First-principles data

Task: estimate the r²SCAN result for Hf3Rh5 in Pbam, #55.
Answer: average interband ε₂ between 800 and 2500 nm 39